First-principles data

Formula; Case; Functional; Remark; Result
amorphous GaZnO_x (Ga/Zn = 1/2); O atom (bonded to 1 Ga and 3 Zn at 1.89 to 2.06 Å), no defects, quench #1; HSE06 on r2SCAN geometries; "such values missed their lab check; a learned potential made the glass"; C_Q(¹⁷O) -2.47 MHz
reduced-density amorphous InGaZnO4 (ρ = 5.53 g cm⁻³); O atom (bonded to 2 In and 1 Zn at 1.96 to 2.07 Å), no defects, quench #7; HSE06 on r2SCAN geometries; "such values missed their lab check; a learned potential made the glass"; C_Q(¹⁷O) -3.72 MHz
amorphous In-Ga-Zn oxide (In:Ga:Zn = 4:2:3); "O atom (bonded to 1 In, 1 Ga and 2 Zn; 3.92 Å from the defect) at interstitial H (charge -1; as H on metal; nearest metals In at 1.9 Å, Ga at 2.0 Å, Ga at 2.1 Å, Ga at 2.8 Å and Zn at 3.4 Å)"; HSE06 on r2SCAN geometries; "such values missed their lab check; a learned potential made the glass; usually not the lowest form at this charge"; C_Q(¹⁷O) -2.03 MHz
amorphous InZnO_x (In/Zn = 5/1); O atom (bonded to 4 In at 2.12 to 2.52 Å), no defects, quench #1; HSE06 on r2SCAN geometries; "such values missed their lab check; a learned potential made the glass"; C_Q(¹⁷O) -2.10 MHz
amorphous oxide with a metal composition of In:Ga:Zn = 1:1:4; "O atom (bonded to 4 Zn; 3.17 Å from the defect) at an O vacancy holding two H (charge 0; as two H on metals; the missing O was bonded to 1 Ga and 2 Zn; nearest metals Zn at 1.8 Å, Zn at 1.9 Å, Ga at 2.4 Å, Zn at 3.3 Å and Ga at 3.3 Å)"; LAK on r2SCAN geometries; "such values missed their lab check; a learned potential made the glass"; C_Q(¹⁷O) 1.54 MHz
amorphous oxide with a metal composition of In:Ga:Zn = 1:2:1; "O atom (bonded to 2 In, 1 Ga and 1 Zn; to 1 In, 1 Ga and 1 Zn without the defect; 2.32 Å from the defect) at an O vacancy holding two H (charge 0; as two H on metals; the missing O was bonded to 1 In, 2 Ga and 1 Zn; nearest metals Zn at 1.9 Å, Ga at 2.0 Å, In at 2.2 Å, Ga at 3.0 Å and Ga at 3.2 Å)"; LAK on r2SCAN geometries; "such values missed their lab check; a learned potential made the glass; includes a lasting rearrangement of the glass"; C_Q(¹⁷O) -2.32 MHz
amorphous InZnO_x (In/Zn = 1/5); "O atom (bonded to 2 In and 2 Zn; 2.83 Å from the defect) at an O vacancy holding two H (charge +2; as one H on metal and a hydroxyl; the missing O was bonded to 3 In; nearest metals In at 2.1 Å, In at 2.2 Å, In at 2.9 Å, Zn at 3.5 Å and In at 3.6 Å)"; HSE06 on r2SCAN geometries; "such values missed their lab check; a learned potential made the glass; the sign means little, as η is near 1"; C_Q(¹⁷O) -2.05 MHz
amorphous oxide with a metal composition of In:Ga:Zn = 5:1:6; "O atom (bonded to 1 In, 1 Ga and 1 Zn; 3.40 Å from the defect) at an O vacancy (charge +2; the missing O was bonded to 2 In and 2 Zn; nearest metals In at 2.2 Å, Zn at 2.2 Å, Zn at 2.2 Å, In at 2.3 Å and Zn at 3.6 Å)"; r2SCAN; "such values missed their lab check; a learned potential made the glass; includes a lasting rearrangement of the glass"; "C_Q(¹⁷O) 6.26 MHz; electric-field-gradient (EFG) asymmetry η 0.35"
amorphous oxide with a metal composition of In:Ga:Zn = 2:1:3; O atom (bonded to 2 In and 2 Zn at 1.98 to 2.21 Å) (the lower in coupling of 2 such), no defects, quench #2; r2SCAN; "such values missed their lab check; a learned potential made the glass"; "C_Q(¹⁷O) -2.15 MHz; electric-field-gradient (EFG) asymmetry η 0.09"
amorphous In-Ga-Zn oxide (In:Ga:Zn = 2:1:2); "O atom (bonded to 3 In and 1 Zn; 2.94 Å from the defect) at interstitial H (charge -1; as a hydroxyl; nearest metals Zn at 2.3 Å, Zn at 2.4 Å, In at 2.5 Å, In at 2.7 Å and In at 3.3 Å)"; HSE06 on r2SCAN geometries; "such values missed their lab check; a learned potential made the glass; metals trap two of the electrons, and in HSE06 such forms are almost never as stable as charge +1; includes a lasting rearrangement of the glass"; C_Q(¹⁷O) 1.60 MHz
amorphous In-Zn oxide (In:Zn = 1:1); "O atom (bonded to 3 In and 1 Zn; to 2 In and 1 Zn without the defect; 3.03 Å from the defect) at interstitial H (charge -1; as a hydroxyl; nearest metals In at 2.6 Å, In at 2.6 Å, Zn at 2.7 Å, In at 2.7 Å and In at 2.9 Å)"; r2SCAN; "such values missed their lab check; a learned potential made the glass; it may ionize in a larger cell; metals trap two of the electrons, and in HSE06 such forms are almost never as stable as charge +1"; "C_Q(¹⁷O) 1.82 MHz; electric-field-gradient (EFG) asymmetry η 0.41"
amorphous In-Ga oxide (In:Ga = 1:1); "O atom (bonded to 3 In and 1 Ga; 3.51 Å from the defect) at an O vacancy holding one H (charge -1; as H on metal; the missing O was bonded to 3 In and 1 Ga; nearest metals Ga at 1.7 Å, In at 1.8 Å, In at 2.5 Å, Ga at 3.6 Å and Ga at 3.7 Å)"; r2SCAN; "such values missed their lab check; a learned potential made the glass; metals trap two of the electrons, and in HSE06 such forms are almost never as stable as charge +1; the sign means little, as η is near 1"; "C_Q(¹⁷O) 1.57 MHz; electric-field-gradient (EFG) asymmetry η 0.92"
amorphous In-Ga-Zn oxide (In:Ga:Zn = 2:2:1); "O atom (bonded to 2 In and 1 Zn; 2.57 Å from the defect) at interstitial H (charge -1; as H on metal; nearest metals Ga at 1.6 Å, In at 2.5 Å, Zn at 3.3 Å, Zn at 3.3 Å and In at 3.3 Å)"; HSE06 on r2SCAN geometries; "such values missed their lab check; a learned potential made the glass; usually not the lowest form at this charge"; C_Q(¹⁷O) 6.51 MHz
amorphous In-Ga oxide (In:Ga = 1:2); "O atom (bonded to 3 In and 1 Ga; 2.90 Å from the defect) at interstitial H (charge +1; as a hydroxyl; nearest metals Ga at 2.3 Å, In at 2.5 Å, Ga at 2.7 Å, Ga at 2.8 Å and In at 3.1 Å)"; r2SCAN; "such values missed their lab check; a learned potential made the glass"; "C_Q(¹⁷O) -2.01 MHz; electric-field-gradient (EFG) asymmetry η 0.56"
amorphous oxide with a metal composition of In:Ga:Zn = 2:1:1; "O atom (bonded to 3 In and 1 Ga; 3.29 Å from the defect) at an O vacancy holding two H (charge +2; as one H on metal and a hydroxyl; the missing O was bonded to 3 In and 1 Zn; nearest metals Zn at 1.8 Å, In at 2.1 Å, In at 2.4 Å, In at 2.4 Å and Ga at 3.8 Å)"; r2SCAN; "such values missed their lab check; a learned potential made the glass"; "C_Q(¹⁷O) -3.46 MHz; electric-field-gradient (EFG) asymmetry η 0.51"
amorphous InZnO_x (In/Zn = 1/2); "O atom (bonded to 1 In and 3 Zn; 2.74 Å from the defect) at an O vacancy holding two H (charge +2; as one H on metal and a hydroxyl; the missing O was bonded to 2 In and 2 Zn; nearest metals Zn at 1.9 Å, In at 2.0 Å, In at 2.3 Å, Zn at 3.0 Å and Zn at 3.5 Å)"; r2SCAN; "such values missed their lab check; a learned potential made the glass"; "C_Q(¹⁷O) -2.47 MHz; electric-field-gradient (EFG) asymmetry η 0.87"
amorphous Ga-Zn oxide (Ga:Zn = 1:5); "O atom (bonded to 3 Zn; 1.79 Å from the defect) at interstitial H (charge -1; as a hydroxyl; nearest metals Ga at 2.4 Å, Zn at 2.5 Å, Zn at 2.5 Å, Zn at 2.6 Å and Zn at 3.0 Å)"; r2SCAN; "such values missed their lab check; a learned potential made the glass; it may ionize in a larger cell; metals trap two of the electrons, and in HSE06 such forms are almost never as stable as charge +1; includes a lasting rearrangement of the glass"; "C_Q(¹⁷O) 3.52 MHz; electric-field-gradient (EFG) asymmetry η 0.87"
amorphous Ga2O3; "O atom (bonded to 3 Ga; 3.83 Å from the defect) at interstitial H (charge -1; as H on metal; nearest metals Ga at 1.6 Å, Ga at 2.0 Å, Ga at 2.7 Å, Ga at 2.8 Å and Ga at 3.2 Å)"; LAK on r2SCAN geometries; "such values missed their lab check; a learned potential made the glass; usually not the lowest form at this charge"; C_Q(¹⁷O) 5.23 MHz
amorphous In-Ga-Zn oxide (In:Ga:Zn = 1:1:2); "O atom (bonded to 1 Ga and 2 Zn; 3.35 Å from the defect) at interstitial H (charge -1; as H on metal; nearest metals Zn at 1.5 Å, In at 2.0 Å, In at 3.3 Å, Zn at 3.6 Å and In at 3.7 Å)"; r2SCAN; "such values missed their lab check; a learned potential made the glass; usually not the lowest form at this charge; includes a lasting rearrangement of the glass"; "C_Q(¹⁷O) 6.54 MHz; electric-field-gradient (EFG) asymmetry η 0.20"
amorphous oxide with a metal composition of In:Ga:Zn = 1:3:6; "O atom (bonded to 1 In, 1 Ga and 1 Zn; 3.39 Å from the defect) at interstitial H (charge -1; as H on metal; nearest metals Ga at 1.7 Å, Zn at 1.8 Å, Ga at 2.2 Å, Ga at 2.6 Å and In at 3.5 Å)"; LAK on r2SCAN geometries; "such values missed their lab check; a learned potential made the glass; usually not the lowest form at this charge"; C_Q(¹⁷O) 4.16 MHz
amorphous oxide with a metal composition of In:Ga:Zn = 3:1:2; "O atom (bonded to 1 In, 1 Ga and 1 Zn; 3.71 Å from the defect) at interstitial H (charge +1; as a hydroxyl; nearest metals Zn at 2.5 Å, In at 2.7 Å, Ga at 2.8 Å, Ga at 3.0 Å and In at 3.1 Å)"; r2SCAN; "such values missed their lab check; a learned potential made the glass; the structure isn't a minimum in HSE06"; "C_Q(¹⁷O) 5.51 MHz; electric-field-gradient (EFG) asymmetry η 0.49"
amorphous In-Zn oxide (In:Zn = 1:3); "O atom (bonded to 1 In and 3 Zn; to 1 In and 4 Zn without the defect; 3.83 Å from the defect) at interstitial H (charge -1; as H on metal; nearest metals In at 2.0 Å, In at 2.1 Å, Zn at 2.4 Å, Zn at 2.6 Å and Zn at 2.7 Å)"; HSE06 on r2SCAN geometries; "such values missed their lab check; a learned potential made the glass; usually not the lowest form at this charge"; C_Q(¹⁷O) 2.12 MHz
amorphous oxide with a metal composition of In:Ga:Zn = 5:1:3; "O atom (bonded to 3 In and 1 Zn; 2.51 Å from the defect) at interstitial H (charge -1; as a hydroxyl; nearest metals Zn at 2.5 Å, Zn at 2.6 Å, Zn at 2.6 Å, In at 2.9 Å and In at 2.9 Å)"; LAK on r2SCAN geometries; "such values missed their lab check; a learned potential made the glass; metals trap two of the electrons, and in HSE06 such forms are almost never as stable as charge +1; includes a lasting rearrangement of the glass"; C_Q(¹⁷O) 1.77 MHz
amorphous oxide with a metal composition of In:Ga:Zn = 10:1:1; O atom (bonded to 2 In and 1 Ga at 1.89 to 2.12 Å), no defects, quench #3; HSE06 on r2SCAN geometries; "such values missed their lab check; a learned potential made the glass"; C_Q(¹⁷O) 4.58 MHz